Computed values

r2SCAN+rVV10 predicts that the band of the torsion of OH bonded to Si (one mode per cell) at the reacting site after the step Hf-O-H* + ZrCl4 → Hf-O-ZrCl3* + HCl (earlier: HfCl4 binds at O-H and loses Cl as HCl, then H2O replaces the grafted group's Cl with OH, releasing HCl (three times)) on α-cristobalite SiO2(101) surface with 4.9 single silanol groups per nm² (A_cell = 1.6 nm²) (remark: the product may have lower forms; less sure, as it couples to atoms that were held) has a relative contribution of the named vibration to the band of 54 %.